Calculated properties

We ran r2SCAN meta-GGA on a near-interface O vacancy complexed with 2 H atoms at Al₂SiO₅/GaN(0001) (interface 1, GaN (0001) (Ga face)/amorphous Al₂SiO₅, d = 0.8 Å into the Al₂SiO₅) (remark: one site in one model; this method missed its lab check) and found that its O-H bond length (charge state +2) is 0.969 Å, its harmonic O-H stretch wavenumber (charge state +2) is 3693 cm-1, its anharmonic O-H stretch wavenumber (charge state +2) is 3512 cm-1, its harmonic O-D stretch wavenumber (charge state +2) is 2689 cm-1 and its anharmonic O-D stretch wavenumber (charge state +2) is 2592 cm-1.

We ran r2SCAN meta-GGA on hydrogen interstitial in melt-quenched amorphous InGaZnO₄ (270 K/ps) (charge state +1, hydroxyl group, O–In bonds 2.15 and 2.42 Å, O–Zn bond 2.30 Å, nearest H···O contact 2.05 Å) (remark: a learned potential made the glass; this method's wavenumbers just missed their lab check) and found that its O-H bond length is 0.974 Å.

We ran r2SCAN meta-GGA on oxygen vacancy with incorporated hydrogen near the interface between amorphous ZrO₂ and the amorphous SiO₂ beneath it (1.2 angstroms inside the ZrO₂ (amorphous) from interface 1) (remark: one site in one model; the passivant doesn't stay bonded at the defect; its depth differs with its charge; this method missed its lab check) and found that its O-H bond length (charge state +3) is 0.987 Å, its harmonic O-H stretch wavenumber (charge state +3) is 3280 cm-1, its anharmonic O-H stretch wavenumber (charge state +3) is 2952 cm-1, its harmonic O-D stretch wavenumber (charge state +3) is 2388 cm-1 and its anharmonic O-D stretch wavenumber (charge state +3) is 2217 cm-1.

We ran r2SCAN meta-GGA on an O vacancy with added NH near the interface of amorphous HfO₂ on amorphous InGaZn₄O₇ (0.6 angstroms inside the InGaZn₄O₇ (amorphous) from interface 1) (remark: one site in one model; the passivant doesn't stay bonded at the defect; its depth differs with its charge; this method missed its lab check) and found that its O-H bond length (charge state +6) is 0.992 Å, its harmonic O-H stretch wavenumber (charge state +6) is 3205 cm-1, its anharmonic O-H stretch wavenumber (charge state +6) is 2870 cm-1, its harmonic O-D stretch wavenumber (charge state +6) is 2334 cm-1 and its anharmonic O-D stretch wavenumber (charge state +6) is 2158 cm-1.